DFT results

With DFT-r2SCAN, we obtain for Ag [Fm-3m] (pure shear stress on the (001) plane in the [110] direction) (remark: past the first instability in r2SCAN) a separation of the neighboring silver atoms pulled apart most when sheared to 14% strain of 3.099 angstrom, a separation of the neighboring silver atoms pulled apart most when sheared to 17.5% strain of 3.156 angstrom, a separation of the neighboring silver atoms pulled apart most when sheared to 21% strain of 3.213 angstrom and a separation of the neighboring silver atoms pulled apart most when sheared to 24.5% strain of 3.271 angstrom.